First-principles data

2D heterostructure MgAl$_2$Se$_4$/HgI$_2$ / r2SCAN+rVV10 with HSE06 band edges / electron barrier from the lower sheet into the upper 0.631 eV